Computed values

Mg3 N8 Si4 Zn1 (P1, no. 1) / rev-vdW-DF2 (remark: doubtful: it includes the strain energy of another functional's geometry) / formation energy: -1.2 eV/atom
La2 Mg3 Sr1 (P4/mmm, no. 123) / PBEsol / formation energy: -0.1 eV/atom
Ba4 Bi1 Hg4 K4 Sb3 (P-43m, no. 215) / SevenNet-l3i5 (machine-learned potential) / formation energy: -0.6 eV/atom
BaCo2B2 (I4/mmm) / mBEEF (remark: doubtful: it includes the strain energy of another functional's geometry) / formation energy: -0.2 eV/atom
Ba2CaTi3F18 (Immm) / BEEF-vdW (remark: doubtful: it includes the strain energy of another functional's geometry) / formation energy: -3.7 eV/atom
Ba5 O14 V5 (P-3m1, no. 164) / PBEsol (remark: doubtful) / formation energy: -2.8 eV/atom
Sr1 Zn3 (Pmmn, no. 59) / PET-OMAD-S (machine-learned potential) / formation energy: -0.2 eV/atom
Cu1 Ni1 Sn2 (P-3m1, no. 164) / r2SCAN+rVV10 / formation energy: -0.1 eV/atom
Al1 In3 N8 Si2 Zn2 (C2, no. 5) / SevenNet-0+D3(BJ) (machine-learned potential) / formation energy: -0.6 eV/atom
Ga1 In3 Se2 Te2 (Pm, no. 6) / r2SCAN+D3(BJ) / formation energy: -0.5 eV/atom
Re2 S1 Se1 Te2 (P-1, no. 2) / r2SCAN+D3(BJ) / formation energy: -0.4 eV/atom
B4 Fe3 Mn1 (Pc, no. 7) / PBEsol / formation energy: -0.5 eV/atom
Ni3B (I-4) / SOGGA (remark: doubtful: it includes the strain energy of another functional's geometry) / formation energy: -0.3 eV/atom [measured: Ni3B (orthorhombic, Pnma): formation enthalpy -88.9 kJ/mol (298 K)]
C2 Hf1 Sc3 Sn2 (P3m1, no. 156) / HSE06 (remark: doubtful: it includes the strain energy of another functional's geometry) / formation energy: -0.8 eV/atom
Cr5WOs2S8 (P1) / r2SCAN+rVV10 (remark: doubtful: it includes the strain energy of another functional's geometry) / formation energy: -0.4 eV/atom
Al1 In2 La6 (P-62m, no. 189) / HSE06 (remark: doubtful: it includes the strain energy of another functional's geometry) / formation energy: -0.4 eV/atom
Ga4AlP3Sb2 (Cm) / PBEsol / formation energy: -0.3 eV/atom
BaSrLa2CoTe2O12 (R3) / r²SCAN / formation energy: -2.4 eV/atom
In2 Ni4 Sb2 Ti3 Zr1 (C2, no. 5) / PBEsol / formation energy: -0.5 eV/atom
Be3 Te4 Zn1 (P-43m, no. 215) / WC / formation energy: -0.4 eV/atom
Ga3Al2P5 (C2) / PBEsol / formation energy: -0.5 eV/atom
Fe15GaAl4 (P4/mmm) / PET-OMat-S (machine-learned potential) / formation energy: -0.2 eV/atom
C3 Si2 Ta1 (Cmc21, no. 36) / r²SCAN / formation energy: -0.1 eV/atom
Al2 Hf3 In2 Ti1 (I4mm, no. 107) / r²SCAN / formation energy: -0.3 eV/atom